DFT results

## VSnSe4, sheet
hybrid DFT (HSE06) results
calculated energy gap: 0.00 eV

## NaCl-type aluminium phosphide
DFT (r2SCAN) results
volume: 16.0 Å3/atom

## hexagonal Na2PbSnO4 (#187)
MACE-MPA-0 (machine-learned potential) results
ΔEf: -1.48 eV atom⁻¹

## rhombohedral CaTiO3 (calcium titanium oxide) (#160)
B3LYP results
calculated lowest direct band-gap energy E_dir: 4.826 eV
measured: CaTiO3 (orthorhombic perovskite, Pnma): smallest direct gap = 3.5 eV (Gamma-Gamma, approximate)

## GeBi2Sb2S7 (P3m1)
vdW-DF-cx results
CBM effective mass: 0.23 m0

## Li4CTe6O (P-62m)
PBE+D4 results
remark: doubtful
N(E) within ~0.4 eV of EF: 0.402 states/eV per atom

## tetragonal ZrWO5 (#107), at 20 GPa
MACE-MPA-0 (machine-learned potential) results
volume: 14.5 Å3/atom

## SnSiGe2 (P-4m2), -3% uniaxial strain along [100]
PW91 results
calculated energy gap: 0.00 eV

## monoclinic Zr2PbSi3 (#12)
DFT-PBE results
ΔEf: -0.43 eV atom⁻¹

## cubic perovskite SrNbO3
CHGNet 0.3.0 (machine-learned potential) results
compression modulus: 161 GPa

## rhombohedral LaYTi2O6 (#155), at 8 GPa
DFT-PBE results
N(E) within ~0.2 eV of EF: 0.411 states/eV per atom
spin polarization around the Fermi energy: 63.28 %
highest spin moment of any atom: 0.742 μB

## rhombohedral VAlO3 (#155)
revPBE results
net spin moment: 0.40 μB/atom